SiMe3Cl adsorbed on Si0.5Ge0.5(100), with OH on each dimer's Si and H on its Ge, on alternate sides of the row, associative (non-dissociative) adsorption at 0.82 nm⁻²
functional: r2SCAN+rVV10
remark: not checked against measurements; one random arrangement of the alloy
adsorption energy (negative if bound): -0.53 eV

CF4 adsorbed on fluorinated monoclinic HfO2(001), with 7.6 bridging F per nm², coverage 0.95 per nm², intact
functional: HSE06-D3//r2SCAN+rVV10
remark: not checked against measurements; one of several forms of this termination; the surface is metastable, as it has a lower form
adsorption energy (negative if bound): -0.26 eV

adsorption system of NF₃ on hydroxylated Al₂O₃(0001) (α phase), 15.3 bridging OH nm^-2, associative (non-dissociative) adsorption at 0.73 nm⁻²
functional: rev-vdW-DF2//r2SCAN+rVV10
remark: not checked against measurements
adsorption energy (negative if bound): -0.19 eV

Ru(dmpd)2 adsorbed on Ru(0001) precovered with 5.0 H per nm², 1.59 nm² cell, dmpd: 2,4-dimethylpentadienyl
functional: rev-vdW-DF2
remark: this method missed its lab check on clean surfaces; the search may have missed a lower arrangement of the layer
adsorption energy E_ads (negative = bound): -0.88 eV
change in adsorption energy relative to the clean surface (positive = weaker binding): 0.24 eV

octafluorocyclobutane adsorbed on hydroxylated monoclinic ZrO2(-111), with 4.5 bridging OH per nm², associative (non-dissociative) adsorption at 0.75 nm⁻²
functional: HSE06-D3//r2SCAN+rVV10
remark: not checked against measurements
adsorption energy (negative if bound): -0.49 eV

cyclo[CH₂CH₂CH₂CH₂CH₂] surface species on nickel (111)
functional: optB88-vdW//rev-vdW-DF2
remark: the same calculation in rev-vdW-DF2 missed its lab check
adsorption energy E_ads (negative = bound): -0.63 eV
formation energy relative to CH₄(g) and H₂(g): 2.85 eV

SiCl₄ adsorbate on a GaAs(100)-(2×2) slab ending in As dimers that each hold one H atom, associative (non-dissociative) adsorption at 0.78 nm⁻²
functional: HSE06-D3//r2SCAN+rVV10
remark: not checked against measurements
adsorption energy (negative if bound): -0.62 eV

Ru(acac)3 adsorbed on Al-terminated RuAl(100), acac: acetylacetonate
functional: r2SCAN+rVV10//rev-vdW-DF2
remark: the same calculation in rev-vdW-DF2 missed its lab check
adsorption energy E_ads (negative = bound): -3.42 eV
energy of formation from Ru(s), CH₄(g), H₂O(g) and H₂(g): 15.49 eV

adsorbed BF₃ on W(110)
functional: rev-vdW-DF2
remark: this method missed its lab check
adsorption energy E_ads (negative = bound): -0.64 eV
E_form (ref. HF(g), BH₃(g), H₂(g)): -4.79 eV

RuCp2 adsorbed on AlN(0001), with NH2 on three in four of the top Al atoms and NH3 on the rest, associative (non-dissociative) adsorption at 1.00 nm⁻²
functional: HSE06-D3//r2SCAN+rVV10
remark: not checked against measurements; the slab has an unscreened polarization field
adsorption energy (negative if bound): -0.55 eV

O2 adsorbed on Ru/Si-terminated CsCl-type RuSi(110) precovered with 13.4 O per nm², simulation cell of 0.97 nm² in the surface plane
functional: rev-vdW-DF2
remark: this method missed its lab check on clean surfaces; the surface itself rearranges; the layer rearranges into a higher form than its reference, and a lower one may exist; an adsorbed state may be short-lived; it may split as it lands; the layer has a lower arrangement that the search missed; may include a further rebuilding of the surface
adsorption energy E_ads (negative = bound): -2.30 eV

H₂O on the siloxane-terminated α-quartz SiO₂(0001) surface, associative (non-dissociative) adsorption at 0.70 nm⁻²
functional: RPA@PBEsol//r2SCAN+rVV10
remark: not checked against measurements
adsorption energy (negative if bound): -0.13 eV

MgCp2 adsorbed on Si(100)-(2×1), with one H on each dimer atom, associative (non-dissociative) adsorption at 0.85 nm⁻²
functional: HSE06-D3//r2SCAN+rVV10
remark: not checked against measurements
adsorption energy (negative if bound): -0.62 eV

H₂O₂* on rutile TiO₂(110) chlorinated with 2.6 on-top and 2.6 bridging Cl per nm², associative (non-dissociative) adsorption at 0.87 nm⁻²
functional: rev-vdW-DF2//r2SCAN+rVV10
remark: not checked against measurements; depends on the slab's thickness; at best metastable, as a reacted form is lower in r2SCAN+rVV10
adsorption energy (negative if bound): -1.14 eV

RhCl(PF₃)₂ on Si-precovered Rh(111) (10.2 Si/nm²), simulation cell of 1.57 nm² in the surface plane
functional: r2SCAN+rVV10//rev-vdW-DF2
remark: the same calculation in rev-vdW-DF2 missed its lab check on clean surfaces; an adsorbed state may be short-lived; it may split as it lands; the slab's lower magnetic state isn't used
adsorption energy E_ads (negative = bound): -4.26 eV

adsorbed F atom on Ti₅Si₃(0001) with mixed Si–Ti termination
functional: optB88-vdW//rev-vdW-DF2
remark: the same calculation in rev-vdW-DF2 missed its lab check; the program warned about an electronic state
adsorption energy E_ads (negative = bound): -6.47 eV
formation energy relative to HF(g) and H₂(g): -2.67 eV

β-Si₃N₄(0001) with 6.0 Si-H and 6.0 NH per nm² and adsorbed SiH₄, associative (non-dissociative) adsorption at 0.67 nm⁻²
functional: RPBE-D3//r2SCAN+rVV10
remark: not checked against measurements
adsorption energy (negative if bound): -0.25 eV

ZrCl4 adsorbed on diamond(100)-(2×1), with one H on each dimer atom, coverage 0.99 per nm², intact
functional: ωB97M-V//r2SCAN+rVV10
remark: not checked against measurements
adsorption energy (negative if bound): -0.47 eV

TaCl₅ on a distorted clean cubic TaN(100) surface, associative (non-dissociative) adsorption at 0.65 nm⁻²
functional: vdW-DF2
remark: the same calculation in r2SCAN+rVV10 missed its lab check; the clean slab has a lower form in this method; the thin slab distorts; the surface is metastable, as it has a lower form
adsorption energy (negative if bound): -4.00 eV

acetylacetone (enol) adsorbed on bare Ge(100), with buckled dimers (p(2×2)), coverage 0.78 per nm², intact
functional: RPBE-D3//r2SCAN+rVV10
remark: the same calculation in r2SCAN+rVV10 missed its lab check
adsorption energy (negative if bound): -0.59 eV

AlCl3 adsorbed on bare rutile SnO2(110), coverage 0.78 per nm², intact
functional: RPBE-D3//r2SCAN+rVV10
remark: not checked against measurements; partly dissociated, with a bond stretched by over 18%; depends on the slab's thickness; counts from the monomer, though the vapour can be largely dimers
adsorption energy (negative if bound): -2.68 eV

H₂S adsorbate on a bare α-MoO₃(010) slab, associative (non-dissociative) adsorption at 0.77 nm⁻²
functional: ωB97M-V//r2SCAN+rVV10
remark: not checked against measurements
adsorption energy (negative if bound): -0.22 eV

cyclo[C(CHCH₂)CHCHCHCHCH] surface species on molybdenum (110)
functional: RPBE//rev-vdW-DF2
remark: the same calculation in rev-vdW-DF2 missed its lab check
adsorption energy E_ads (negative = bound): -1.88 eV
formation energy relative to CH₄(g) and H₂(g): 7.94 eV

adsorbed HF on Ir(111)
functional: RPBE//rev-vdW-DF2
remark: the same calculation in rev-vdW-DF2 missed its lab check
adsorption energy E_ads (negative = bound): -0.03 eV

CH₃CH₂CH₂CH₃ adsorbate on (021)-oriented C49 TiSi₂ terminated by its Si plane (lattice constants a < c < b)
functional: RPBE//rev-vdW-DF2
remark: the same calculation in rev-vdW-DF2 missed its lab check
adsorption energy E_ads (negative = bound): 0.18 eV
formation energy relative to CH₄(g) and H₂(g): 2.56 eV

CH₃CHCH₂ adsorbate on Al₃Ti(110), Al-terminated
functional: rev-vdW-DF2
remark: this method missed its lab check
adsorption energy E_ads (negative = bound): -0.41 eV
formation energy relative to CH₄(g) and H₂(g): 2.42 eV

SiMe3Cl adsorbed on bare NiAl(110), coverage 1.08 per nm², intact
functional: r2SCAN+rVV10
remark: this method missed its lab check
adsorption energy (negative if bound): -0.43 eV

aniline adsorbed on amorphous InGaZnO4 with 6.9 OH per nm², associative (non-dissociative) adsorption at 0.86 nm⁻²
functional: r2SCAN+rVV10
remark: not checked against measurements; one small patch, and a learned potential made the glass; the surface is metastable, as it has a lower form
adsorption energy (negative if bound): -1.28 eV

Co(CO)₃(NO) adsorbed on a bare CoSi₂(111) slab with a Si-Co-Si surface trilayer, associative (non-dissociative) adsorption at 0.91 nm⁻²
functional: r2SCAN+rVV10
remark: not checked against measurements; at best metastable, as a reacted form is lower in r2SCAN+rVV10
adsorption energy (negative if bound): -1.81 eV